DFT results

We ran r2SCAN on GaHg2RbF8 (space group P-1, No. 2) and found that its energy above hull is 57 meV/atom, its cohesive energy is 3.22 eV/atom, its density is 6.62 g/cm³ and its formation energy with spin-orbit coupling is -2.252 eV/atom.